We ran r²SCAN+rVV10 on Au₂RuCl₆ in C2/c and found that its shortest Ru–Cl distance is 2.25 Å and its shortest Au–Cl distance is 2.31 Å.
When BaLa3Mg4 in Pmmm is calculated with r2SCAN, the shortest La–Mg distance is 3.39 Å and the shortest Ba–Mg distance is 3.52 Å.
We ran r2SCAN on ScAm2TaO6 in P21/c and found that its shortest Ta–O distance is 2.01 Å, its shortest Sc–O distance is 2.11 Å and its shortest Am–O distance is 2.48 Å.
We ran r2SCAN on PdPtB in Pmn21 and found that its shortest Pt–B distance is 2.09 Å and its shortest Pd–B distance is 2.18 Å.